Computed values

1. HfSSe₅Zr₂ (space group P3m1, no. 156): HSE06+D3(BJ) conduction-band effective mass 0.50 m_e